Relaxed structures from a DFT study of MoOBr adsorbed on Si-terminated Mo3Si(110) precovered with 17.7 Si per nm²

They can include metastable forms and reference structures, such as a clean host or a free molecule. Learned potentials proposed many of the starting structures, and made any amorphous part.

A slab (BrMo49OSi48), relaxed in rev-vdW-DF2 with the first 32 atoms held:
99
Lattice="11.9807 0 0 -3.9936 11.2955 0 0 0 25" pbc="T T F"
Si 5.99 0 6
Si 9.984 1.412 6
Si 1.997 2.824 6
Si 5.99 4.236 6
Si -1.997 5.648 6
Si 1.997 7.06 6
Si 5.99 8.472 6
Si -1.997 9.884 6
Mo 0.499 0.706 6.865
Mo 3.494 0.706 6.865
Mo -0.499 3.53 6.865
Mo 8.486 3.53 6.865
Mo 4.493 6.354 6.865
Mo 7.488 6.354 6.865
Mo 0.499 9.178 6.865
Mo 3.494 9.178 6.865
Mo 7.987 0.706 7.729
Mo 5.99 2.118 7.729
Mo 3.994 3.53 7.729
Mo 1.997 4.942 7.729
Mo 0 6.354 7.729
Mo -1.997 7.766 7.729
Mo 7.987 9.178 7.729
Mo 5.99 10.589 7.729
Mo 1.498 2.118 8.594
Mo 10.483 2.118 8.594
Mo 6.489 4.942 8.594
Mo 9.485 4.942 8.594
Mo 2.496 7.766 8.594
Mo 5.491 7.766 8.594
Mo -1.498 10.589 8.594
Mo 1.498 10.589 8.594
Si 3.994 9.861 9.448
Si 0.008 0.014 9.46
Si 3.971 1.405 9.461
Si 8.003 2.856 9.455
Si -0.01 4.223 9.451
Si 4.009 5.66 9.465
Si 7.975 7.043 9.47
Si 0.012 8.49 9.457
Mo 9.457 0.656 10.295
Mo 6.524 0.767 10.262
Mo 5.455 3.483 10.292
Mo 2.525 3.578 10.306
Mo 1.466 6.29 10.279
Mo -1.454 6.419 10.287
Mo -2.543 9.135 10.302
Mo 6.527 9.216 10.308
Mo 1.978 0.693 11.206
Mo 0.006 2.134 11.181
Mo 10.005 3.56 11.181
Mo 8.006 4.965 11.21
Mo 5.997 6.345 11.22
Mo 3.999 7.755 11.204
Mo 2.013 9.208 11.155
Mo -0.001 10.61 11.165
Mo 7.568 2.183 12.129
Mo -0.425 7.864 12.117
Mo 4.455 10.504 12.136
Mo 4.405 2.048 12.196
Mo 0.475 4.858 12.188
Mo 3.527 5.026 12.183
Mo 8.451 7.73 12.197
Mo 7.538 10.678 12.191
Si 1.884 7.013 12.614
Si 6.075 0.139 12.662
Si 9.935 1.299 12.698
Si 5.902 4.108 12.724
Si -1.883 5.784 12.666
Si 6.101 8.519 12.739
Si -1.993 9.769 12.694
Si 2.017 2.92 12.753
Si 3.305 8.823 13.542
Si 0.798 9.596 13.469
Si 3.227 0.417 13.611
Si 0.587 1.132 13.629
Si -0.919 3.166 13.589
Si 7.276 5.878 13.594
Si 4.794 6.557 13.624
Si 8.683 3.812 13.652
Si 8.076 0.819 14.283
Si 5.935 2.111 14.346
Si 6.152 10.525 14.342
Si 3.85 3.58 14.422
Si 2.189 5.413 14.418
Si 8.394 9.487 14.454
Si -1.557 6.253 14.931
Si -0.299 8.214 15.012
Si 0.174 4.47 15.151
Si 8.138 7.296 15.244
Si 5.698 8.115 15.185
Si 1.833 11.112 15.183
Si 1.764 2.468 15.335
Si 6.028 4.334 15.343
Si 2.037 7.716 15.331
Si -1.5 10.35 15.48
Mo 4.13 10.074 15.653
O 2.937 8.445 16.458
Br 4.664 10.739 17.957

A slab (BrMo49OSi48), relaxed in rev-vdW-DF2 with the first 32 atoms held:
99
Lattice="11.9807 0 0 -3.9936 11.2955 0 0 0 25" pbc="T T F"
Si 5.99 0 6
Si 9.984 1.412 6
Si 1.997 2.824 6
Si 5.99 4.236 6
Si -1.997 5.648 6
Si 1.997 7.06 6
Si 5.99 8.472 6
Si -1.997 9.884 6
Mo 0.499 0.706 6.865
Mo 3.494 0.706 6.865
Mo -0.499 3.53 6.865
Mo 8.486 3.53 6.865
Mo 4.493 6.354 6.865
Mo 7.488 6.354 6.865
Mo 0.499 9.178 6.865
Mo 3.494 9.178 6.865
Mo 7.987 0.706 7.729
Mo 5.99 2.118 7.729
Mo 3.994 3.53 7.729
Mo 1.997 4.942 7.729
Mo 0 6.354 7.729
Mo -1.997 7.766 7.729
Mo 7.987 9.178 7.729
Mo 5.99 10.589 7.729
Mo 1.498 2.118 8.594
Mo 10.483 2.118 8.594
Mo 6.489 4.942 8.594
Mo 9.485 4.942 8.594
Mo 2.496 7.766 8.594
Mo 5.491 7.766 8.594
Mo -1.498 10.589 8.594
Mo 1.498 10.589 8.594
Si -0.004 4.234 9.447
Si 0.012 0.012 9.465
Si 3.967 1.394 9.475
Si 8.001 2.845 9.45
Si 4.009 5.659 9.453
Si 7.98 7.04 9.456
Si 0.007 8.496 9.467
Si 3.981 9.866 9.455
Mo 9.453 0.657 10.297
Mo 6.523 0.763 10.282
Mo 5.455 3.463 10.293
Mo 2.54 3.579 10.297
Mo 1.469 6.311 10.287
Mo -1.456 6.406 10.298
Mo -2.533 9.152 10.304
Mo 6.509 9.214 10.294
Mo 0.006 2.151 11.142
Mo 1.972 0.697 11.248
Mo 10.001 3.54 11.174
Mo 7.994 4.917 11.183
Mo 5.998 6.327 11.192
Mo 4.003 7.747 11.197
Mo 2.001 9.18 11.18
Mo -0.012 10.605 11.194
Mo 8.405 7.653 12.068
Mo 4.406 2.033 12.212
Mo 7.589 2.139 12.197
Mo 0.471 4.896 12.177
Mo 3.556 5.045 12.167
Mo -0.52 7.854 12.16
Mo 4.463 10.462 12.153
Mo 7.536 10.68 12.172
Si 6.079 0.116 12.686
Si 9.988 1.306 12.698
Si 2.034 2.941 12.71
Si 5.936 4.093 12.712
Si -1.907 5.732 12.687
Si 1.867 7.064 12.664
Si 6.109 8.518 12.736
Si -2.121 9.744 12.74
Si 0.728 9.584 13.437
Si 0.598 1.156 13.642
Si -0.876 3.226 13.613
Si 7.302 5.878 13.603
Si 4.835 6.602 13.624
Si 3.225 8.926 13.629
Si 8.697 3.806 13.692
Si 3.161 0.502 13.792
Si 2.175 5.406 14.316
Si 8.273 0.769 14.392
Si 5.955 2.062 14.36
Si 3.95 3.606 14.359
Si 5.906 10.35 14.377
Si 8.15 7.823 14.738
Si 8.352 10.214 14.664
Si -1.728 6.698 14.816
Si 1.767 2.848 15.174
Si 0.092 4.704 15.171
Si 0.086 8.124 15.179
Si 2.16 11.026 15.156
Si 6.094 4.326 15.336
Si 5.776 8.054 15.374
Si 2.438 7.513 15.454
Si -0.055 10.419 15.792
Mo 1.659 0.542 15.935
O -0.913 11.053 17.053
Br -0.219 1.2 17.416

A slab (BrMo49OSi48), relaxed in rev-vdW-DF2 with the first 32 atoms held:
99
Lattice="11.9807 0 0 -3.9936 11.2955 0 0 0 25" pbc="T T F"
Si 5.99 0 6
Si 9.984 1.412 6
Si 1.997 2.824 6
Si 5.99 4.236 6
Si -1.997 5.648 6
Si 1.997 7.06 6
Si 5.99 8.472 6
Si -1.997 9.884 6
Mo 0.499 0.706 6.865
Mo 3.494 0.706 6.865
Mo -0.499 3.53 6.865
Mo 8.486 3.53 6.865
Mo 4.493 6.354 6.865
Mo 7.488 6.354 6.865
Mo 0.499 9.178 6.865
Mo 3.494 9.178 6.865
Mo 7.987 0.706 7.729
Mo 5.99 2.118 7.729
Mo 3.994 3.53 7.729
Mo 1.997 4.942 7.729
Mo 0 6.354 7.729
Mo -1.997 7.766 7.729
Mo 7.987 9.178 7.729
Mo 5.99 10.589 7.729
Mo 1.498 2.118 8.594
Mo 10.483 2.118 8.594
Mo 6.489 4.942 8.594
Mo 9.485 4.942 8.594
Mo 2.496 7.766 8.594
Mo 5.491 7.766 8.594
Mo -1.498 10.589 8.594
Mo 1.498 10.589 8.594
Si 8.001 2.833 9.443
Si 0 4.233 9.449
Si 7.982 7.047 9.428
Si 3.986 9.866 9.45
Si 0.008 0.011 9.479
Si 3.968 1.392 9.483
Si 4.002 5.651 9.453
Si 0.004 8.493 9.469
Mo 9.466 0.659 10.299
Mo 6.515 0.759 10.281
Mo 5.456 3.461 10.297
Mo 2.538 3.573 10.307
Mo 1.464 6.307 10.298
Mo -1.444 6.418 10.295
Mo -2.527 9.161 10.303
Mo 6.52 9.226 10.307
Mo 7.99 4.913 11.131
Mo 1.97 0.698 11.247
Mo 0.009 2.141 11.161
Mo 10.012 3.543 11.162
Mo 5.992 6.341 11.152
Mo 3.99 7.742 11.183
Mo 1.987 9.163 11.165
Mo -0.015 10.59 11.219
Mo 8.378 7.631 12.021
Mo 4.447 10.444 12.106
Mo 4.451 2.07 12.244
Mo 7.601 2.163 12.172
Mo 0.477 4.88 12.188
Mo 3.555 5.052 12.168
Mo -0.51 7.848 12.212
Mo 7.52 10.684 12.256
Si -1.924 5.724 12.646
Si 6.107 0.108 12.682
Si 9.936 1.301 12.729
Si 2.039 2.945 12.729
Si 5.933 4.149 12.679
Si 1.864 7.028 12.695
Si 6.111 8.511 12.743
Si -2.173 9.662 12.78
Si 3.193 0.393 13.517
Si 0.812 9.577 13.464
Si 0.503 1.231 13.643
Si -0.931 3.248 13.617
Si 7.301 5.891 13.587
Si 4.847 6.604 13.618
Si 3.302 8.835 13.575
Si 8.67 3.863 13.665
Si 8.091 0.547 14.334
Si 6.262 2.269 14.358
Si 3.943 3.851 14.424
Si 2.117 5.388 14.441
Si 5.929 10.335 14.437
Si 8.241 7.84 14.648
Si -1.636 6.631 14.795
Si -3.572 10.281 14.81
Si 1.802 2.647 15.197
Si 0.032 4.658 15.214
Si -0.056 8.285 15.195
Si 1.951 11.086 15.188
Si 5.858 7.987 15.373
Mo 4.116 1.558 15.528
Si 2.353 7.641 15.453
Si -1.244 10.42 15.564
Si 5.917 4.198 15.768
O 3.194 0.143 16.749
Br 4.982 2.806 17.684

A slab (BrMo49OSi48), relaxed in rev-vdW-DF2 with the first 32 atoms held:
99
Lattice="11.9807 0 0 -3.9936 11.2955 0 0 0 25" pbc="T T F"
Si 5.99 0 6
Si 9.984 1.412 6
Si 1.997 2.824 6
Si 5.99 4.236 6
Si -1.997 5.648 6
Si 1.997 7.06 6
Si 5.99 8.472 6
Si -1.997 9.884 6
Mo 0.499 0.706 6.865
Mo 3.494 0.706 6.865
Mo -0.499 3.53 6.865
Mo 8.486 3.53 6.865
Mo 4.493 6.354 6.865
Mo 7.488 6.354 6.865
Mo 0.499 9.178 6.865
Mo 3.494 9.178 6.865
Mo 7.987 0.706 7.729
Mo 5.99 2.118 7.729
Mo 3.994 3.53 7.729
Mo 1.997 4.942 7.729
Mo 0 6.354 7.729
Mo -1.997 7.766 7.729
Mo 7.987 9.178 7.729
Mo 5.99 10.589 7.729
Mo 1.498 2.118 8.594
Mo 10.483 2.118 8.594
Mo 6.489 4.942 8.594
Mo 9.485 4.942 8.594
Mo 2.496 7.766 8.594
Mo 5.491 7.766 8.594
Mo -1.498 10.589 8.594
Mo 1.498 10.589 8.594
Si 8.002 2.833 9.45
Si 4.007 5.659 9.448
Si 7.979 7.048 9.431
Si 3.986 9.866 9.447
Si 0.004 0.011 9.472
Si 3.973 1.394 9.478
Si -0.001 4.234 9.458
Si 0.005 8.489 9.465
Mo 9.461 0.663 10.297
Mo 6.515 0.754 10.286
Mo 5.461 3.463 10.292
Mo 2.544 3.581 10.293
Mo 1.463 6.295 10.305
Mo -1.453 6.412 10.299
Mo -2.534 9.154 10.297
Mo 6.521 9.225 10.31
Mo 7.994 4.922 11.136
Mo 1.973 0.705 11.22
Mo 0.01 2.14 11.158
Mo 10.012 3.541 11.176
Mo 5.997 6.351 11.16
Mo 3.99 7.744 11.185
Mo 1.984 9.166 11.165
Mo -0.015 10.593 11.221
Mo 8.376 7.642 12.055
Mo 4.435 10.45 12.103
Mo 4.469 2.072 12.232
Mo 7.608 2.159 12.186
Mo 0.486 4.859 12.248
Mo 3.565 5.056 12.154
Mo -0.496 7.842 12.186
Mo 7.512 10.704 12.227
Si 6.093 0.109 12.698
Si 9.932 1.301 12.735
Si 2.078 2.936 12.686
Si 5.951 4.149 12.666
Si -1.913 5.724 12.66
Si 1.867 7.039 12.679
Si 6.106 8.54 12.757
Si -2.143 9.675 12.77
Si 3.127 0.458 13.506
Si 0.75 9.604 13.479
Si 0.534 1.236 13.65
Si -0.96 3.245 13.648
Si 7.307 5.899 13.613
Si 4.861 6.611 13.63
Si 3.286 8.847 13.557
Si 8.658 3.864 13.684
Si 8.07 0.5 14.337
Si 6.279 2.294 14.394
Si 3.965 3.855 14.379
Si 2.138 5.427 14.433
Si 6.001 10.405 14.418
Si 8.156 7.922 14.674
Si -1.732 6.765 14.764
Si -3.381 10.338 14.802
Si -0.018 4.802 15.148
Si 1.593 2.893 15.23
Si -0.032 8.287 15.207
Si 1.9 11.144 15.235
Si 5.806 8.081 15.38
Mo 4.117 1.597 15.494
Si 2.369 7.665 15.458
Si -0.993 10.569 15.603
Si 5.945 4.277 15.744
O 2.264 2.109 16.465
Br 5.135 2.758 17.644
